Computed values

Q: What does DFT-PBEsol give for Na at the Sr position in Sr2SnO4 (#138) (1 in 8)?
A: The total spin magnetic moment of the cell is 1 Bohr magnetons and the largest single-site spin moment (m_max) is 0.154 Bohr magnetons.

Q: What does rVV10 give for Nb at the Hf position (site 2 of 4) in Hf4S5Se3 (#156) (1 in 12) (remark: doubtful: the moment doesn't fit the electron count, so bands are partly filled on this k-mesh)?
A: The total spin magnetic moment of the cell is 0.625 Bohr magnetons and the largest single-site spin moment (m_max) is 0.352 Bohr magnetons.

Task: estimate the DFT-PBEsol result for Si at the P position in LaPS (#62) (6.25% Si).
Answer: total spin magnetic moment of the cell 1 Bohr magnetons and largest single-site spin moment (m_max) 0.152 Bohr magnetons

Task: estimate the DFT-PBEsol result for Ca at the La position (7-fold site) in La5YO9 (#157) (1 in 10).
Answer: total spin magnetic moment of the cell 0.996 Bohr magnetons and largest single-site spin moment (m_max) 0.113 Bohr magnetons

Task: estimate the DFT (r2SCAN) result for Pd at the Al position in YAP (YAlO3) (25% Pd).
Answer: total spin magnetic moment of the cell 1 Bohr magnetons and largest single-site spin moment (m_max) 0.601 Bohr magnetons

Task: estimate the DFT (r2SCAN) result for Sb substituting for Te in CdHg2SeTe2 (I-4m2) (1 in 10) (remark: doubtful).
Answer: total spin magnetic moment of the cell 0.243 Bohr magnetons and largest single-site spin moment (m_max) 0.036 Bohr magnetons

Task: estimate the DFT (LDA) result for the neutral F self-interstitial in Ag5InF8 (#82) (28-atom cell) (remark: doubtful).
Answer: total spin magnetic moment of the cell 0.000 Bohr magnetons and largest single-site spin moment (m_max) 0.000 Bohr magnetons

Task: estimate the DFT-PBEsol result for Lu substituting for La in LiLa2FeO6 (R-3) (12.5% Lu) (remark: not the ground state).
Answer: total spin magnetic moment of the cell 12 Bohr magnetons and largest single-site spin moment (m_max) 2.222 Bohr magnetons

Task: estimate the DFT (r2SCAN) result for Al at the Ge position in K2Cu2GeS4 (#13) (1 in 4).
Answer: total spin magnetic moment of the cell 0.999 Bohr magnetons and largest single-site spin moment (m_max) 0.103 Bohr magnetons

Q: What does r2SCAN+D4 give for a neutral vacancy on the K sublattice in K2MgCl2I2 (#139) (35-atom cell)?
A: The total spin magnetic moment of the cell is 0.957 Bohr magnetons and the largest single-site spin moment (m_max) is 0.108 Bohr magnetons.

Task: estimate the HISS result for a neutral vacancy on the Gd sublattice in BaGdO3 (#167) (30-atom cell).
Answer: total spin magnetic moment of the cell 26 Bohr magnetons and largest single-site spin moment (m_max) 6.815 Bohr magnetons

Task: estimate the DFT-PBEsol result for a neutral Au vacancy in a sheet of AuInTe2 (32-atom cell).
Answer: total spin magnetic moment of the cell 1 Bohr magnetons and largest single-site spin moment (m_max) 0.271 Bohr magnetons

Q: What does DFT-PBEsol give for a neutral Rb vacancy in RbClF (I4/mmm) (30-atom cell)?
A: The total spin magnetic moment of the cell is 1 Bohr magnetons and the largest single-site spin moment (m_max) is 0.071 Bohr magnetons.

Task: estimate the AM05 result for Be at the Cu position in delafossite LaCuO2 (25% Be).
Answer: total spin magnetic moment of the cell 0.970 Bohr magnetons and largest single-site spin moment (m_max) 0.041 Bohr magnetons

Q: What does r2SCAN+D3(BJ) give for a neutral Cu-on-La antisite in SrLaCuTe3 (#2) (36-atom cell) (remark: doubtful: the moment doesn't fit the electron count, so bands are partly filled on this k-mesh)?
A: The total spin magnetic moment of the cell is 1.061 Bohr magnetons and the largest single-site spin moment (m_max) is 0.208 Bohr magnetons.

Q: What does optB86b-vdW give for W substituting for I (site 2 of 4) in NaAuI4O12 (P1) (1 in 8)?
A: The total spin magnetic moment of the cell is 1 Bohr magnetons and the largest single-site spin moment (m_max) is 0.475 Bohr magnetons.

Task: estimate the WC result for a neutral vacancy on the Ba sublattice in BaAgI3 (#12) (30-atom cell) (remark: doubtful).
Answer: total spin magnetic moment of the cell 0.330 Bohr magnetons and largest single-site spin moment (m_max) 0.149 Bohr magnetons

Task: estimate the DFT (LDA) result for Ti at the vanadium position in MgVO3 (#63) (1 in 6).
Answer: total spin magnetic moment of the cell 5 Bohr magnetons and largest single-site spin moment (m_max) 1.107 Bohr magnetons

Q: What does vdW-DF give for Fe at the In position in chalcopyrite AgInTe2 (1 in 10)?
A: The total spin magnetic moment of the cell is 4.99 Bohr magnetons and the largest single-site spin moment (m_max) is 3.530 Bohr magnetons.

Q: What does revM06 give for a neutral Fe vacancy in AgFeI4 (I-4) (30-atom cell) (remark: not the ground state)?
A: The total spin magnetic moment of the cell is 19 Bohr magnetons and the largest single-site spin moment (m_max) is 3.951 Bohr magnetons.

Q: What does DFT (r2SCAN) give for Ag at the Cd position in Cd2OSe (#122) (1 in 16)?
A: The total spin magnetic moment of the cell is 1 Bohr magnetons and the largest single-site spin moment (m_max) is 0.223 Bohr magnetons.

Q: What does DFT (r2SCAN) give for Sb at the Te position in Rb2Cu2HfTe4 (#21) (1 in 16)?
A: The total spin magnetic moment of the cell is 1 Bohr magnetons and the largest single-site spin moment (m_max) is 0.225 Bohr magnetons.

Q: What does DFT-PBEsol give for a neutral B-on-N antisite (next to 1 B) in GaAl6BN8 (#216) (32-atom cell)?
A: The total spin magnetic moment of the cell is 1.999 Bohr magnetons and the largest single-site spin moment (m_max) is 0.569 Bohr magnetons.

Task: estimate the DFT-PBEsol result for Ba substituting for Cs in CsAlTe3 (P21/c) (1 in 8).
Answer: total spin magnetic moment of the cell 1 Bohr magnetons and largest single-site spin moment (m_max) 0.239 Bohr magnetons